First-principles data

Calculations on the Pt-Ni-Co compound PtNi2Co3 in P4/mmm with PBEsol yield a bulk modulus of 239 GPa.

With PET-MAD-S 1.6 (machine-learned potential), we obtain for Y4AsBi3 in Cmmm a bulk modulus of 55 GPa.

With PBEsol, we obtain for hafnium niobium titanium carbide (HfNbTi2C4) in Cmmm a bulk modulus of 275 GPa.

Calculations on CrPd2Ni3P3 in Amm2 with SevenNet-l3i5 (machine-learned potential) yield a bulk modulus of 196 GPa.

Calculations on CdBe2S2Se in C222 with PBEsol yield a bulk modulus of 86 GPa.

With PBEsol, we obtain for sodium iridium selenide (NaIrSe2) in P-3m1 a bulk modulus of 64 GPa.

With Stillinger-Weber (force field), we obtain for Zn3CdSTe3 in Amm2 a bulk modulus of 59 GPa.

With PBEsol, we obtain for the Ru-Pt-In compound Ru2PtIn in I4/mmm a bulk modulus of 242 GPa.

With HSE06, we obtain for Zr2Cu2Si2AsP in P4mm a bulk modulus of 139 GPa.

With PBEsol, we obtain for AuKSeS in Pmc21 a bulk modulus of 25 GPa.

With PBEsol, we obtain for cadmium mercury telluride (Cd2Hg5Te7) in R3m a bulk modulus of 42 GPa.

With PET-OMAD-S+D3(BJ) (machine-learned potential), we obtain for CuLiNaPS4 in I-4 (remark: doubtful: it relaxed to a cell whose proportions differ from the given one's by over 8%) a bulk modulus of 44 GPa.

With r2SCAN, we obtain for Al4PtNi in Cmmm a bulk modulus of 141 GPa.

With PET-OMat-S (machine-learned potential), we obtain for Mg2CdZnS4 in P3m1 a bulk modulus of 57 GPa.

Calculations on Hg2Pb2AsP2Sb in C2 with PBEsol yield a bulk modulus of 50 GPa.

Calculations on the Nb-Mo compound NbMo in Fd-3m with PET-OMAD-S (machine-learned potential) yield a bulk modulus of 203 GPa.

Calculations on Ta4WMoPt2 in Amm2 with PBEsol yield a bulk modulus of 252 GPa.

With PET-MAD-S 1.6 (machine-learned potential), we obtain for Mg4AuCu in I422 a bulk modulus of 59 GPa.

With PBEsol, we obtain for the Cu-Pt compound CuPt4 in I4/m a bulk modulus of 264 GPa.

With EAM (force field), we obtain for the Ta-Pt compound TaPt in P4/nmm (remark: doubtful: it relaxed to a cell whose proportions differ from the given one's by over 8%) a bulk modulus of 191 GPa.

Calculations on B4PAs2Sb in Pmm2 with GFN1-xTB (tight binding) yield a bulk modulus of 150 GPa.

With PET-OMat-S (machine-learned potential), we obtain for TlGeI3 in R-3 a bulk modulus of 6 GPa.

Calculations on the Ni-Sc compound NiSc in Cmcm with HSE06 yield a bulk modulus of 103 GPa.

Calculations on the Ti-Ru-Ni-Al compound TiRuNiAl in F-43m with r2SCAN yield a bulk modulus of 203 GPa.

With PBEsol, we obtain for Na8SeO3 in Pm-3m a bulk modulus of 38 GPa.

Calculations on the V-Mo-Ir-Rh compound VMoIrRh in Pmmm with HSE06 yield a bulk modulus of 309 GPa.

Calculations on the Ca-Ru-Ga compound CaRuGa2 in P4/mmm with PBEsol yield a bulk modulus of 95 GPa.

With SevenNet-l3i5 (machine-learned potential), we obtain for Hg2OTe in I-42d (remark: doubtful: it relaxed to a cell whose proportions differ from the given one's by over 8%) a bulk modulus of 61 GPa.

With MACE-MPA-0 (machine-learned potential), we obtain for hafnium zirconium oxide (HfZr3O) in Pm-3m a bulk modulus of 125 GPa.

Calculations on AlIn4P2As3 in R3m with PBEsol yield a bulk modulus of 63 GPa.

Calculations on ScIn4GaN6 in C2/m with PBEsol yield a bulk modulus of 185 GPa.

With PBEsol, we obtain for Sc2PbSb in R-3m a bulk modulus of 65 GPa.